{"formula": "a-InGaZnO4 (low density, 4.75 g/cc)", "case": "Ga atom (neighbours O at 1.80, 1.81, 1.84 and 1.88 Å; nearest metal In at 2.99 Å; 2.21 Å from the defect) at an O vacancy (charge +2; the missing O was bonded to 3 In and 1 Ga; nearest metals In at 2.0 Å, Ga at 2.2 Å, In at 2.4 Å, In at 2.8 Å and Zn at 3.5 Å)", "xc": "r²SCAN ΔSCF", "remark": "not checked against measurements; a learned potential made the glass; without the cell's charged background, about 0.2 eV higher per unit of positive charge", "Ga 2p BE shift vs. mean Ga BE of the defect-free film [eV]": -0.50}